DFT results

Calculations on an O atom (bonded to 1 In, 1 Ga and 1 Zn; 3.38 Å from the defect) at interstitial H (charge +1; as a hydroxyl; nearest metals Ga at 2.3 Å, Zn at 2.6 Å, Zn at 2.7 Å, Ga at 2.9 Å and In at 3.1 Å) in low-density amorphous structure of InGaZnO4 at 5.53 grams per cubic centimetre with LAK on r²SCAN geometries (remark: such values missed their lab check; a learned potential made the glass) yield a ¹⁷O NMR quadrupolar coupling parameter C_Q of 4.11 MHz.
With LAK on r²SCAN geometries, we obtain for an O atom (bonded to 2 In and 1 Ga at 1.85 to 2.17 Å) in amorphous 4:1:1 indium-gallium-zinc oxide (defect-free quenched configuration #4) (remark: such values missed their lab check; a learned potential made the glass) a ¹⁷O NMR quadrupolar coupling parameter C_Q of 4.83 MHz.
With HSE06 on r²SCAN geometries, we obtain for an O atom (bonded to 3 Ga; 2.18 Å from the defect) at interstitial H (charge -1; as a hydroxyl; nearest metals Ga at 2.3 Å, Ga at 2.4 Å, Ga at 2.5 Å, In at 2.5 Å and In at 2.8 Å) in amorphous 2:3:1 indium-gallium-zinc oxide (remark: such values missed their lab check; a learned potential made the glass; it may ionize in a larger cell; metals trap two of the electrons, and in HSE06 such forms are almost never as stable as charge +1) a ¹⁷O NMR quadrupolar coupling parameter C_Q of 5.21 MHz.
Calculations on an O atom (bonded to 3 Ga; 3.82 Å from the defect) at interstitial H (charge -1; as H on metal; nearest metals Zn at 1.7 Å, Ga at 1.9 Å, Zn at 2.6 Å, Ga at 2.9 Å and In at 3.0 Å) in amorphous 1:2:1 indium-gallium-zinc oxide with LAK on r²SCAN geometries (remark: such values missed their lab check; a learned potential made the glass; usually not the lowest form at this charge; includes a lasting rearrangement of the glass) yield a ¹⁷O NMR quadrupolar coupling parameter C_Q of 5.09 MHz.
With LAK on r²SCAN geometries, we obtain for an O atom (bonded to 3 Ga; 3.03 Å from the defect) at an O vacancy (charge +2; the missing O was bonded to 1 In and 2 Ga; nearest metals Ga at 1.7 Å, Ga at 1.8 Å, In at 2.1 Å, Ga at 3.0 Å and Ga at 3.2 Å) in amorphous indium gallium oxide with an atomic In:Ga ratio of 1:1 (remark: such values missed their lab check; a learned potential made the glass) a ¹⁷O NMR quadrupolar coupling parameter C_Q of 5.34 MHz.
Calculations on an O atom (bonded to 2 In and 1 Ga at 1.88 to 2.26 Å) in amorphous 4:2:3 indium-gallium-zinc oxide (defect-free quenched configuration #6) with r²SCAN with semicore states (remark: such values missed their lab check; a learned potential made the glass) yield a ¹⁷O NMR quadrupolar coupling parameter C_Q of 3.41 MHz.
Calculations on an O atom (bonded to 1 In and 2 Zn; 3.94 Å from the defect) at interstitial H (charge +1; as a hydroxyl; nearest metals Ga at 2.4 Å, Ga at 2.6 Å, In at 2.8 Å, Zn at 3.1 Å and In at 3.3 Å) in amorphous 1:1:2 indium-gallium-zinc oxide with HSE06 on r²SCAN geometries (remark: such values missed their lab check; a learned potential made the glass) yield a ¹⁷O NMR quadrupolar coupling parameter C_Q of 4.02 MHz.